Simulation summary

Pt9AuSn2 (P4/mmm) by r²SCAN => min. optical phonon freq. at Γ (imag. as negative) 42.91 1/cm
Sn2C3 (Imma) by rVV10 => min. optical phonon freq. at Γ (imag. as negative) -105.6 1/cm